First-principles data

In experiments on Rh2MnSn (Fm-3m), the saturation moment per atom is 0.775 μB (L2_1). With DFT (r2SCAN), we obtain for Heusler Rh2MnSn [Fm-3m] a magnetisation μ_0M of 0.96 T, a magnitude of the spin polarisation of the Fermi-level density of states of 64 % and an energy gain of the FM state over the most stable alternative spin configuration of 60 meV per magnetic atom. Calculations on FeAl [P4/mmm] with DFT (r2SCAN) yield a magnetisation μ_0M of 0.00 T and a magnitude of the spin polarisation of the Fermi-level density of states of 0.00 %. With r2SCAN+rVV10, we obtain for Bi2O3(SeO4) [P21/c] a magnetisation μ_0M of 0.00 T. Calculations on MnVO3-I with r2SCAN+U yield a magnetisation μ_0M of 0.00 T and an energy gain of the FM state over the most stable alternative spin configuration of -7 meV per magnetic atom. With DFT (r2SCAN), we obtain for Ga20Nb4PO39N [P1] a magnetisation μ_0M of 0.00 T. With r2SCAN-L, we obtain for TiRh3Al2 [Cmme] a magnetisation μ_0M of 0.00 T and a magnitude of the spin polarisation of the Fermi-level density of states of 0.00 %. Calculations on Ni3Pt8Cu [P-3m1] with DFT (r2SCAN) (remark: the magnetic order is undecided) yield a magnetisation μ_0M of 0.12 T, a magnitude of the spin polarisation of the Fermi-level density of states of 1 % and an energy gain of the FM state over the most stable alternative spin configuration of -30 meV per magnetic atom. Calculations on Ba2Fe2OSe2F2 [I4/mmm] with DFT (r2SCAN) yield a magnetisation μ_0M of 0.00 T and an energy gain of the FM state over the most stable alternative spin configuration of -51 meV per magnetic atom. Calculations on MgTi2N [P-3m1] with DFT (r2SCAN) (remark: the magnetic order is undecided) yield a magnetisation μ_0M of 0.04 T, a magnitude of the spin polarisation of the Fermi-level density of states of 16 % and an energy gain of the FM state over the most stable alternative spin configuration of 1.3 meV per magnetic atom. With r2SCAN+U, we obtain for Ni3Cr2O6 [C2/m] a magnetisation μ_0M of 0.00 T and an energy gain of the FM state over the most stable alternative spin configuration of -4.2 meV per magnetic atom. Calculations on K18Ni10Sn11O40 [P1] with r2SCAN+U (remark: the magnetic order is undecided) yield a magnetisation μ_0M of 0.04 T and an energy gain of the FM state over the most stable alternative spin configuration of 0.0 meV per magnetic atom. Calculations on pyrite-type NiSe2 with DFT (r2SCAN) yield a magnetisation μ_0M of 0.00 T. With DFT (r2SCAN), we obtain for TaVO4 [Cmmm] a magnetisation μ_0M of 0.00 T and an energy gain of the FM state over the most stable alternative spin configuration of -9 meV per magnetic atom. Calculations on GdZr6MoO16 [I422] with DFT (r2SCAN) yield a magnetisation μ_0M of 0.00 T and an energy gain of the FM state over the most stable alternative spin configuration of -1 meV per magnetic atom. With DFT (r2SCAN), we obtain for LaFe2Si2 [I4/mmm] a magnetisation μ_0M of 0.00 T and a magnitude of the spin polarisation of the Fermi-level density of states of 0.00 %. With r2SCAN+U, we obtain for Y7Cu16TaO32 [C2] (remark: the magnetic order is undecided) a magnetisation μ_0M of 0.19 T and an energy gain of the FM state over the most stable alternative spin configuration of 0.0 meV per magnetic atom.